Computed values

Q: What does DLPNO-CCSD(T)/CBS//B3LYP-D4 plus ωB97M-V/SMD solvation give for the aqueous oxidation of the Si-H bond of Si(SiH3)(PH2)(OH)-H (a cluster model of silicon with phosphorus) by HO2⁻ (3 further explicit waters, etchant at 1 mol/L, multistep oxidation) (remark: this method missed its lab check)?
A: The ΔG‡(25 °C, largest rise from reactants or any earlier minimum) is 46.1 kJ/mol and the decadic logarithm of the Eyring–Polanyi rate per bond in s⁻¹ at 25 °C with etchant at 1 mol dm⁻³ is 4.7.

Task: estimate the PBEsol + Landauer transport result for the Σ77 (645)[11-2] symmetric tilt grain boundary in fcc Cu (remark: the same calculation in r2SCAN missed its lab check).
Answer: Sharvin-corrected specific resistance 0.196 fΩ m², mean probability of electron backscattering at the interface 17.9 % and area-normalized Landauer conductance 0.9173 ×10¹⁵ S/m²

Q: What does ωB97M-V//ωB97X-D3(BJ) give for the gas-phase dissociative electron attachment e⁻ + C2H5I → C2H5⁻ + I (parent molecule: iodoethane) (remark: not checked against measurements)?
A: The 0 K thermochemical threshold energy is 2.52 eV.

Task: estimate the rev-vdW-DF2//r2SCAN+rVV10 result for the etch step (*O)2SiF2 + HF(g) + H2O(g) → (*O)SiF3 + *OH + H2O(g) (HF breaking the Si-O back bond, with H2O as the proton's relay) on hydroxylated α-quartz SiO2(0001) surface with a geminal silanol density of 9.7 OH/nm² (1.44 nm² cell) (remark: not checked against measurements; a better way to the gas may need less).
Answer: desorption energy (E_des) of the gas-phase product 0.58 eV

Task: estimate the ωB97M-V//ωB97X-D3(BJ) result for the gas-phase dissociation HNEt2 → CH3CH2NHCH2CH2 + H (parent molecule: diethylamine) (remark: not checked against measurements).
Answer: bond dissociation energy (BDE) at 0 K 4.30 eV

Task: estimate the CCSD(T)//ωB97X-D3(BJ) result for the gas-phase dissociative ionization e⁻ + GaH(NMe3) → Ga(NMe3)⁺ + H + 2 e⁻ (remark: not checked against measurements).
Answer: 0 K thermochemical threshold energy 7.61 eV

Task: estimate the ωB97M-V/SMD//B3LYP-D4 result for the intermediate in the aqueous cleavage of the Si-O bond of Si(OH)3-OSi(OH)3 (a cluster model of SiO2) by water (3 further explicit waters, in pure water, associative path; at this point: adduct).
Answer: Si-O WBO (bond to leaving group) 0.63, q_IAO(central Si) 1.87 e and charge of the departing O atom in the intrinsic atomic orbital basis -1.03 e

Q: What does HSE06 ΔSCF on r2SCAN+rVV10 geometries give for an N atom (in C2H6N; bonded to 2 C, and to Ge of the surface) of the adsorbed product of the step Ge-H* + SiMe3(NMe2) → Ge-NMe2* + SiHMe3 on dimerized Ge(100) (2×1) with a monolayer of H, one on each dimer atom (coverage 0.78 per nm²) (remark: the product may have lower forms)?
A: The BE(N 1s) relative to E_vac of the surface prior to adsorption (single-line experimental calibration) is 402.43 eV.

Q: What does r²SCAN give for an In atom (bonded to 5 O; 2.97 Å from the defect) at interstitial H (charge +1; as a hydroxyl; nearest metals Zn at 2.5 Å, In at 2.7 Å, Zn at 2.7 Å, In at 2.8 Å and Zn at 2.8 Å) in amorphous multicomponent oxide with In, Ga and Zn cations in a mole ratio of 3:1:1 (remark: such values missed their lab check, which had only other elements; a learned potential made the glass)?
A: The ¹¹⁵In nuclear quadrupole coupling constant (C_Q) is 251 MHz and the quadrupolar asymmetry parameter ηQ is 0.26.

Task: estimate the RPBE ΔSCF on r2SCAN+rVV10 geometries result for a surface Ti atom (bonded to 5 N, and to C of the adsorbate; 0.1 Å below the adsorbate-free surface's top heavy atom) beside intact adsorbed AlEt3 on clean TiN(100) surface (coverage 0.86 per nm²) (remark: its lab check passed, but had no case like this).
Answer: EB(Ti 2p3/2) − EB(substrate Ti 2p3/2) 0.03 eV

Task: estimate the ωB97X-D3(BJ) result for gaseous Sn(SiH3)4⁻ (doublet, anion of: tetrakis(silyl)tin).
Answer: Hirshfeld atomic charge of Sn -0.08 e, least positive Hirshfeld charge on one silyl ligand -0.27 e, most positive Hirshfeld charge on one silyl ligand -0.19 e, Hirshfeld spin population on the Sn atom 0.31, lowest Hirshfeld spin population on one silyl ligand 0.01 and highest Hirshfeld spin population on one silyl ligand 0.33

Task: estimate the r2SCAN+rVV10 result for the Pd adatom defect in free-standing monolayer MoSe2 (2H phase) (remark: not checked against measurements).
Answer: neutral defect formation energy referenced to fcc Pd 1.94 eV

Q: What does r2SCAN-D4/SMD//B3LYP-D4 give for the scission of the Si-N bond of Si(NH2)2F-NHSiH3 (a Si3N4 model cluster) by H2PO4⁻ in aqueous solution (3 further explicit waters, etchant at 1 mol/L, associative path) (remark: this method missed its lab check; a structure keeps a stray imaginary mode)?
A: The Gibbs free energy of the product complex relative to the separated reactants at 25 °C is -56.9 kJ/mol.

Q: What does PBEsol on rescaled r2SCAN geometries give for the H-N pair (interstitial H and interstitial N) in Mo (space group Im-3m) (108-site supercell, 3.22 Å apart, sharing 1 host neighbour, H beside 4 Mo, N beside 6 Mo) (remark: not checked against measurements; the interaction reaches far, so further shells and periodic images may matter)?
A: The binding energy (positive for attraction) is 0.051 eV.

Q: What does r2SCAN-D4//ωB97X-D3(BJ) give for the gas-phase dissociative ionization e⁻ + GaMe2(nPr) → GaMe2⁺ + nPr + 2 e⁻ (remark: not checked against measurements)?
A: The 0 K thermochemical threshold energy is 8.79 eV.

Q: What does HSE06 give for a Mg_Sn center in rutile SnO2 (remark: this charge state isn't settled)?
A: The distance between Mg and its nearest neighbor O in the +2 charge state is 1.89 angstrom, the magnesium displacement from the lattice site in the +2 charge state is 0.39 angstrom, the distance between Mg and its nearest neighbor O in the +1 charge state is 1.90 angstrom, the magnesium displacement from the lattice site in the +1 charge state is 0.35 angstrom, the distance between Mg and its nearest neighbor O in the 0 charge state is 1.94 angstrom and the magnesium displacement from the lattice site in the 0 charge state is 0.28 angstrom.

Task: estimate the transition-state theory on r2SCAN+rVV10 result for HfI4 adsorbed on dimerized Si(100)-(2×1) surface saturated with one H atom per dimer atom (1.18 nm² cell, gas at 10 Pa) (remark: not checked against measurements).
Answer: base-10 logarithm of the equilibrium fractional coverage of the intact adsorbate at 250 °C, without reactions -10.2

Task: estimate the scalar-relativistic r2SCAN result for an isolated pair of neutral Cu and Lu atoms (lowest electronic state found, the interaction energy over the bare nuclei's repulsion) (remark: not checked against measurements).
Answer: screening function at r = 1.4 Å 0.000903, screening function at r = 1.5 Å 0.000585, screening function at r = 1.6 Å 0.000366, screening function at r = 1.8 Å 0.000104, screening function at r = 2 Å -4.81e-05 and screening function at r = 2.2 Å -0.000138

Task: estimate the r²SCAN result for an extra Rh atom in amorphous Ti37Al27C36 (relaxed from the largest voids, mean over sites) (remark: a learned potential made the glass).
Answer: Rh magnetic moment at the saddle point of the easiest hop 0.0 μ_B and distance between Rh and the closest neighboring atom at the saddle point of the lowest-barrier jump 2.32 angstrom

Task: estimate the r2SCAN-D4//ωB97X-D3(BJ) result for the gas-phase ligand exchange AlCl3 + AlH3 → AlHCl2 + AlH2Cl (remark: not checked against measurements).
Answer: ΔH of reaction at 298 K -17.9 kJ/mol

Task: estimate the r2SCAN+rVV10 result for WSe2 (4 layers, stacking AbA/BaB/AbA/BaB) (sites lettered from the bottom, anions in capitals).
Answer: vertical distance between the adjacent surface atomic planes of layers 1 and 2, counted from the bottom 3.259 angstrom, vertical distance between the adjacent surface atomic planes of layers 2 and 3, counted from the bottom 3.255 angstrom and vertical distance between the adjacent surface atomic planes of layers 3 and 4, counted from the bottom 3.259 angstrom

Task: estimate the ωB97M-V//ωB97X-D3(BJ) result for the gas-phase dissociation ZnCl2(PMe3)⁺ (in loosely held pieces) → ZnCl(PMe3) + Cl⁺ (remark: not checked against measurements).
Answer: D(0 K) 9.16 eV

Task: estimate the rev-vdW-DF2 result for Hf-site Y in free-standing 1T-HfS2 single layer (remark: a shallow level, mostly set by the cell's size; depends on the cell's size; such values missed their lab check).
Answer: (−/0) charge transition level above the VBM 0.22 eV, (−/0) charge transition level below the CBM 1.00 eV and ε(0/-1) vs. vacuum -6.30 eV

Task: estimate the CCSD(T)//ωB97X-D3(BJ) result for the abstraction MoOCl4(g) + CH3(g) → MoOCl3(g) + CH3Cl(g) (remark: the same calculation in ωB97M-V missed its lab check on transition metals' reaction enthalpies).
Answer: ΔH of reaction at 298 K -149.9 kJ/mol